scalar-relativistic MP2 predicts that the isolated neutral C–Tl diatomic system (most stable electronic state found, E = 0 for the dissociated atoms) (remark: not checked against measurements) has an interaction energy ΔE_int at 0.2 Å of 7675.4 eV, an interaction energy ΔE_int at 0.3 Å of 3130.1 eV, an interaction energy ΔE_int at 0.35 Å of 2117.3 eV, an interaction energy ΔE_int at 0.4 Å of 1482.3 eV, an interaction energy ΔE_int at 0.45 Å of 1071.6 eV and an interaction energy ΔE_int at 0.5 Å of 793.3 eV.

CCSD(T)//ωB97X-D3(BJ) gives gaseous NbOBr (name: bromooxoniobium) (remark: not checked against measurements) a vertical ionization potential of 7.84 eV, an adiabatic IE of 7.76 eV, a vertical electron affinity of 1.56 eV, an electron affinity E(optimized neutral) − E(optimized anion) of 1.78 eV and an anion vertical electron detachment energy (VEDE) of 1.90 eV.

RPBE//rev-vdW-DF2 gives SiBr2I adsorbed on the Si-terminated TaSi2(10-12) surface (remark: the same calculation in rev-vdW-DF2 missed its lab check; some starts fell apart, so it may be short-lived) a ΔE_form (ref. HBr(g), SiH4(g), HI(g), H2(g)) of -2.22 eV.

ωB97M-V//ωB97X-D3(BJ) predicts that the gas-phase dissociative electron attachment e⁻ + HfCl4(py) → HfCl3(py)⁻ (rearranged) + Cl (py: pyridine) (remark: not checked against measurements) has a 0 K thermochemical threshold energy of 2.63 eV.

ωB97M-V//PBE0-D3(BJ) predicts that the gas-phase reaction In(dmap) + H2O → In(OH) + Hdmap (dmap: 1-dimethylamino-2-propoxo) (remark: not checked against measurements; the saddle lies below the separated products; the reactants first form a complex; the barrier from the reactants' complex may be much higher) has a one-step activation enthalpy at 298 K relative to the separated reactants of -38.6 kJ/mol, a ΔG^‡ at 298 K, 1 bar for one step, referenced to isolated reactants of 9 kJ/mol, a ΔG^‡ at 500 K, 1 bar for one step, referenced to isolated reactants of 41 kJ/mol and a ΔG^‡ at 700 K, 1 bar for one step, referenced to isolated reactants of 73 kJ/mol.

DFT-r2SCAN gives non-polar orthorhombic (Pbcn) HfO2 with W on 12.5% of the cation sites and charge-compensating vacancies on 6.25% of the cation sites (zero stress, one Hf26W4O64 special quasirandom structure (SQS)) (remark: not checked against measurements) an E − E_Pca2_1 of -32.3 meV per formula unit.

rev-vdW-DF2 gives the surface reaction C2H6(ads) → 2 CH3(ads) on the Si-terminated (210) face of TiSi (lattice parameters b < c < a) (remark: not checked against measurements) a reaction energy for separately adsorbed reactants and products of 0.44 eV.

HISS gives amorphous InGaZnO4 with an O vacancy (EF − E_CBM = 0, Δμ = 0 with respect to ½O2) (remark: a learned potential made the glass; not checked against measurements) a formation energy standard deviation among defect sites, charge +2 of 0.64 eV.